Simulation summary

GeS2 (P-3c1) / vdW-DF-cx / interlayer sliding barrier 0.26 meV/Å^2 / interlayer sliding barrier (at the harder gap if there are two) 0.26 meV/Å^2
Cs8(NO2)(N3)7(100) surface (P4_2cm, tetragonal) / r2SCAN / surface energy γ 0.16 J m⁻²
Be2In3Al2Si2N9 (Pna2_1, orthorhombic) / r2SCAN / D_calc 5.12 g/cc / energy relative to competing phases 44 meV per atom / cohesive energy 5.10 eV atom⁻¹
ordered Na1.5Li0.5ZrO3 (C2/m, monoclinic) / r2SCAN / total magnetic moment per atom 0.00 μ_B/atom
filled skutterudite YFe4P12 / r2SCAN / compression modulus 166 GPa [experimental value: bulk modulus 144 GPa (filled skutterudite)]
Ag2SnSe2S (Cmc21) / r2SCAN+rVV10 / D_calc 5.58 g/cc / energy relative to competing phases 39 meV per atom / cohesive energy 3.31 eV atom⁻¹
LiCuSi2B12 (P-1, triclinic) / r2SCAN / compression modulus 179 GPa
Hf2Zr2TiC3N2 (C2/m, monoclinic) / PBEsol / compression modulus 257 GPa
Ir2Si3S3 (R-3, rhombohedral) / r2SCAN+rVV10 / average volume per atom 16.9 Å^3/atom
samarium magnesium silicide SmMgSi (Pnma, orthorhombic) / r2SCAN / average volume per atom 22.5 Å^3/atom
YScZn2P2O2 (R3m), interstitial H / the study of a defect (r2SCAN, against HSE06's band edges) / mid-gap defect formation energy in the most favourable chemical-potential limit 0.57 eV
Ca3AlP3 (Pnma) / HSE06 / theoretical E_g^dir 1.55 eV
magnesium zinc nitride Mg3ZnN (Pm-3m, cubic), (100) surface / r2SCAN / surface energy γ 0.84 J m⁻²
Y4N2SF2 (R-3m) / r2SCAN / theoretical electronic band gap 0.00 eV
CaH4P2O8 (P-1) / r2SCAN / total magnetic moment per atom 0.00 μ_B/atom
ZnBeAlPN4 (P2_1/c, monoclinic) / r2SCAN / D_calc 4.12 g/cc / energy relative to competing phases 39 meV per atom / cohesive energy 4.96 eV atom⁻¹
RhPd3Si2 (P-62m) / r2SCAN / elongation of the equilibrium crystal habit 1 / flatness of the equilibrium crystal habit 1.07 / average surface energy of the equilibrium crystal shape 1.58 J m⁻² / formation energy at a particle size of 5 nm -0.526 eV atom⁻¹ / ECS sphericity 0.96
niobium molybdenum oxide NbMoO4 (P-1, triclinic), (010) surface / r2SCAN / surface energy γ 1.65 J m⁻²
BeAl2O4 (Pnma), (121) surface / r2SCAN / ionization potential 7.19 eV
calcium zirconium oxide CaZrO3 (R3c, rhombohedral), ion: O, by: vacancy, directions: 3 / HSE06 (on a learned potential's structures, which DFT didn't relax again where its forces were small, with any size correction from that potential's own relaxations, and in HSE06's lattice) (remark: here with no correction for the supercell's size) / E_m(V_O) for 3D percolation (HSE06) 0.59 eV
Ba8AuTa15O24(PO4)16 (R3, rhombohedral) / r2SCAN / D_calc 5.59 g/cc / energy relative to competing phases 16 meV per atom / cohesive energy 6.33 eV atom⁻¹
chalcopyrite-ordered In0.5Ga0.5As / r2SCAN / compression modulus 64 GPa
half-Heusler ZrIrAs / r2SCAN / compression modulus 170 GPa
elpasolite Cs2NaScBr6 / r2SCAN+rVV10 / average volume per atom 33.1 Å^3/atom